Calculated properties

At the rMS-RPBEl level, MoV₂Te₆ (C2/m) (uniaxially strained by +0.75% along [100]) shows an electronic DOS in a window of about ±0.2 eV centered on the Fermi energy of 0.364 states/eV per atom. At the HSE06 hybrid DFT level, Ga₂Co₂Yb (I4/mmm) ((001)-plane biaxial strain: -2%) shows an electronic DOS in a window of about ±0.2 eV centered on the Fermi energy of 0.574 states/eV per atom.